Within r²SCAN+rVV10, Sn₂Pb₂Se₂STe (Pmmm) (remark: doubtful: the cell and its end members may not have kept one structure) is found to have a Pb₂Sn₂Se₃Te–Pb₂Sn₂S₃Te mixing energy (Pmmm endmembers as reference) of 1.291 meV atom⁻¹.